Computed values

Formula, System, Method, Remark, Quadrupole coupling C_Q of ⁶⁷Zn [MHz]
melt-quenched amorphous InGaZnO₄ (quench rate 3 K/ps), "Zn atom (bonded to 5 O at 1.97 to 2.28 Å), quenched structure 3, no defects", LAK on r2SCAN geometries, such values missed their lab check; a learned potential made the glass, 18.4